Simulation summary

wurtzite GaN (space group P63mc), Cd on Ga's site next to a vacancy of Ga, net spin 3 μB at charge -1 and 2 μB at charge -2; HISS (remark: the spin is unsure; the pair isn't bound at some charges; such values missed their lab check); relaxation energy (charge -1, from the geometry of charge -2): 0.69 eV; Huang Rhys factor (charge -1, from the geometry of charge -2): 16; effective phonon energy (charge -1, along the -1/-2 configuration coordinate): 37 meV; relaxation energy (charge -2, from the geometry of charge -1): 0.73 eV; Huang Rhys factor (charge -2, from the geometry of charge -1): 16; effective phonon energy (charge -2, along the -1/-2 configuration coordinate): 39 meV